Simulation summary

- HfZr7 (Immm): r²SCAN theoretical density 7.348 g cm⁻³, mean nearest-neighbor separation 2.956 angstrom, a-axis lattice constant 3.137 angstrom, b-axis lattice constant 9.924 angstrom, cell parameter along the c axis 11.86 angstrom, mean bond length between the Hf site and its 14 nearest neighbours 3.302 angstrom
- P2Y3 (R-3m): r²SCAN theoretical density 4.135 g cm⁻³, mean nearest-neighbor separation 2.765 angstrom, a-axis lattice constant 3.972 angstrom, cell parameter along the c axis 28.98 angstrom, mean bond length between the P site and its 6 nearest neighbours 2.791 angstrom